DFT results

Q: What does DFT-r2SCAN give for C on Si's site near the interface of nitrided SiO2 on the polar faces of 4H-SiC (5.8 Å into the 4H-SiC from interface 1, the Si face, (0001), of 4H-SiC against nitrided SiO2, at a site bonded to 4 C) (remark: one site in one model; one charge is only metastable; the same calculation in HSE06 missed its lab check)?
A: The defect level (+1/0) above E<sub>V</sub> of 4H-SiC is -0.28 eV, the defect level (0/-1) above E<sub>V</sub> of 4H-SiC is 2.95 eV, the defect level (0/-2) above E<sub>V</sub> of 4H-SiC is 2.96 eV and the defect level (-1/-2) above E<sub>V</sub> of 4H-SiC is 2.96 eV.

Q: What does DFT-HSE06 give for a near-interface C dangling bond with three Si back-bonds at Al<sub>2</sub>O<sub>3</sub>/4H-SiC(0001) (interface 2 (Al<sub>2</sub>O<sub>3</sub> on the carbon face, (000-1), of 4H-SiC), 1.0 Å into the 4H-SiC) (remark: one site in one model; one charge is only metastable; this method failed its lab check)?
A: The defect level (+1/0) above E<sub>V</sub> of 4H-SiC is -0.20 eV.